PaCl5 (space group C2/c) was studied in HSE06, where its computed energy band gap equals 3.8 eV.
TiTa₄S₈ (space group No. 194) was studied in r2SCAN, where its bulk modulus K equals 82 GPa.
Within r2SCAN with spin–orbit coupling, Ca₃Sb₂Te₂S₄ (space group No. 166) is found to have a magnitude of the valence-band spin splitting of 0.00 meV, a linear-in-k valence-band spin-splitting parameter of 0.00 eV Å, a CB spin splitting of 0.00 meV and a spin-splitting coefficient α_CB of 0.00 eV Å.
Within r2SCAN, ScZr₂Pt₉ (space group No. 123) is found to have a bulk modulus K of 234 GPa.
Within r2SCAN shifted to the HSE06 gap, LiBe2PH2 (space group P21/m) is found to have an E_onset (direct absorption, α = 1/μm) of 4.44 eV, a computed onset energy in excess of the band gap E_g of 0.63 eV, an E_onset (direct absorption, α = 10/μm) of 4.58 eV, an α_direct at λ = 589 nm of 0.00 per μm and an ideal solar conversion efficiency of a 0.5 micron thick PV cell without phonon-assisted absorption of 0.0 %.
Within r2SCAN shifted to the HSE06 gap, Ce₂Te₇O₁₇Cl₂ (space group No. 13) is found to have an E_onset (direct absorption, α = 1/μm) of 2.87 eV, a computed onset energy in excess of the band gap E_g of 0.12 eV, an E_onset (direct absorption, α = 10/μm) of 3.19 eV, an α_direct at λ = 589 nm of 0.00 per μm and an ideal solar conversion efficiency of a 0.5 micron thick PV cell without phonon-assisted absorption of 6.2 %.
Within r2SCAN+rVV10, C₂₁H₁₄ClNO (space group No. 2) is found to have a carbon 2p occupation number per atom of 2.8, a DOS-weighted average of E − E_VBM over occupied C 2p states of -4.81 eV, a hydrogen 1s occupation number per atom of 0.7, a DOS-weighted average of E − E_VBM over occupied H 1s states of -5.83 eV, an oxygen 2p occupation number per atom of 4.6 and a DOS-weighted average of E − E_VBM over occupied O 2p states of -3.44 eV.
Within r2SCAN, TlBeF3 (space group Pnma) is found to have an electric field gradient V_zz at Tl of 1.08 ×10²¹ V/m², a η_Q(Tl) of 0.89, an electric field gradient V_zz at Be of -0.28 ×10²¹ V/m², a η_Q(Be) of 0.95, a magnitude of e²qQ/h at the Be site of 0.356 MHz and a highest nuclear quadrupole resonance frequency of beryllium of 0.203 MHz.
Within r2SCAN+U+rVV10, MoCl₂ (space group No. 64) is found to have an effective mass of electrons in the layer plane of 20 m₀, a density-of-states mass of conduction electrons of 26 m₀, an effective conduction band density of states (300 K) of 3.3e+21 per cm³, an energy separation to the next conduction band of 0.00 eV, a hole eff. mass of 7.9 m₀ and an in-plane hole effective mass m*_h,∥ of 10 m₀.
CdBeTe2 (space group Pna21) was studied in r2SCAN+rVV10, where its elastic stiffness C11 equals 81.5 GPa, its elastic stiffness C12 equals 37.7 GPa, its elastic stiffness C13 equals 26.9 GPa, its elastic stiffness C22 equals 86.0 GPa, its elastic stiffness C23 equals 29.9 GPa and its elastic stiffness C33 equals 101 GPa.
Within HSE06, RbK₂LaCl₆ (space group No. 146) is found to have a computed E_g (direct) of 6.81 eV and a computed E_g^SOC of 6.67 eV.
Within r2SCAN+rVV10, 119Sn Mössbauer spectroscopy of AgSn₂GeAs₄ (space group No. 121) is found to have a Sn Mössbauer shift δ (w.r.t. CaSnO₃ or SnO₂) of 2.26 mm/s, a quadrupole splitting ΔE_Q of Sn of 0.07 mm/s, an electric field gradient V_zz at Sn of -0.84 ×10²¹ V/m² and a η_Q(Sn) of 0.00.